Calculated properties

G0W0@PBEsol gives Fe4CoNi [C2/m] (start: PBEsol) an electron lifetime at 2 eV (G0W0 on PBEsol) of 3.0 fs, an electron inelastic mean free path at 2 eV (G0W0 on top of PBEsol) of 1.0 nm, a G0W0/PBEsol hot-hole lifetime at 2 eV of 3.0 fs, a hole λ_inel (2 eV, G₀W₀ on PBEsol) of 0.5 nm, an electron inelastic mean free path at 5 eV (G0W0 on top of PBEsol) of 1.1 nm and a λ_maj/λ_min for 2 eV electrons (G0W0/PBEsol) of 30.1.
G0W0@PBEsol gives NiSi2 [Fm-3m] (start: PBEsol) an electron lifetime at 2 eV (G0W0 on PBEsol) of 10.6 fs, an electron inelastic mean free path at 2 eV (G0W0 on top of PBEsol) of 8.1 nm, a G0W0/PBEsol hot-hole lifetime at 2 eV of 14.4 fs, a hole λ_inel (2 eV, G₀W₀ on PBEsol) of 8.5 nm and an electron inelastic mean free path at 5 eV (G0W0 on top of PBEsol) of 3.5 nm.
G0W0@PBEsol gives Fe8NiPd3 [P4/mmm] (start: PBEsol) an electron lifetime at 2 eV (G0W0 on PBEsol) of 2.2 fs, a G0W0/PBEsol hot-hole lifetime at 2 eV of 2.6 fs and a λ_maj/λ_min for 2 eV electrons (G0W0/PBEsol) of 31.6.
G0W0@PBEsol gives Sc3S4 [R-3m] (start: PBEsol) an electron lifetime at 2 eV (G0W0 on PBEsol) of 2.2 fs, an electron inelastic mean free path at 2 eV (G0W0 on top of PBEsol) of 0.4 nm, a G0W0/PBEsol hot-hole lifetime at 2 eV of 14.8 fs, a hole λ_inel (2 eV, G₀W₀ on PBEsol) of 2.2 nm and an electron inelastic mean free path at 5 eV (G0W0 on top of PBEsol) of 0.6 nm.